Simulation summary

hexagonal BN by r2SCAN+rVV10 => crystal density 2.33 g cm⁻³, energy relative to competing phases -1229 meV per atom, cohesive energy (E_coh) 6.96 eV per atom [observed: density 2.255 g/cm³ (hexagonal, specific gravity), cohesive energy 6.6 eV per atom (hexagonal)]
Zn3Hf (Imma), (110) face by r²SCAN => WF 3.98 eV
Mg2MnVO4 (P2/m) by r2SCAN+U => volume per atom 9.9 Å^3/atom
Sn2Se3 (Pnma) by r2SCAN+rVV10 => crystal density 5.84 g cm⁻³, energy relative to competing phases 6 meV per atom, cohesive energy (E_coh) 3.46 eV per atom
Fe2AgNaS4 (P2_1) by r²SCAN => formation energy from the elements -0.53 eV per atom
SbC2N2F5 (Cmcm) by HSE => theoretical energy band gap 6.28 eV
Al2SiO5 (C2/c) by r²SCAN => bulk modulus B0 188 GPa [observed: Al2SiO5 (sillimanite, Pnma): bulk modulus 171.4 GPa]
CuSrO2 (P6/mmm) by r2SCAN+U (remark: the magnetic order is undecided) => net magnetic moment μ 0.00 μ_B/atom
Al4CuCo3 (Im-3m) by r²SCAN => volume per atom 11.8 Å^3/atom
Li2Ba2Se3 (Pnma), no spin by r²SCAN => theoretical energy band gap 2.22 eV
NaTcO5As (Pnma), (101) face by r²SCAN => E_surf 0.70 J/m2
LiAlMo4O8 (F-43m) by HSE => formation energy from the elements -2.00 eV per atom